Computed values

formula  space group  method  remark  result
orthorhombic aluminum monoxide (AlO)  Imm2, #44  CHGNet 0.3.0 (machine-learned potential)  doubtful: it relaxed to a cell whose proportions differ from the given one's by over 8%  arithmetic mean of the Voigt and Reuss shear moduli 10.47 GPa; E_Hill 30.04 GPa; Poisson's ratio (Hill) 0.435; longitudinal acoustic velocity (polycrystalline average) 6.185 km/s; polycrystalline shear wave velocity 2.100 km/s; Debye temperature ΘD from the average sound velocity 288.1 K
tetragonal Ti₃MoCo₂Cu₂  P4mm, #99  EAM (force field)  -  arithmetic mean of the Voigt and Reuss shear moduli 42.07 GPa; E_Hill 113.5 GPa; elastic constant C11 220.5 GPa; elastic constant C12 43.63 GPa; elastic constant C13 114.0 GPa; elastic constant C33 147.8 GPa